DFT results

HSE06 gives zinc-blende cadmium selenide a calculated widest gap near the Fermi level of 1.629 eV and a calculated gap between filled and empty levels of 1.629 eV. In the lab, it shows a band gap of 1.7 eV (zincblende, 300 K). PBE+D3(BJ) gives a sheet of VSn2S2Se4 (C2/m) (2 layers) (remark: doubtful: the cells may differ in a second way, such as a distortion that only some of them made, so their differences needn't come from the stated change) a mean distance to the nearest neighbour of 2.536 Å. rVV10 predicts that Co2Pd3PtNi2 (Amm2, #38) (remark: doubtful: it includes the strain energy of another functional's geometry) has an energy of mixing from CoPt2Ni and CoPd2Ni in the Cmmm structure of -4.532 meV/atom. PBE+D4 predicts that CsRbNa2H4O4 (Cm) (remark: doubtful: the cell and its end members may not have kept one structure) has an energy of mixing from RbNaH2O2 and CsNaH2O2 in the Pm structure of 1.041 meV/atom.